Calculations on TaNbNi2Si2 [Pmn21] with HSE yield a transverse speed of sound in a polycrystal of 3.213 km/s and an elastic Debye temperature of 452.4 K.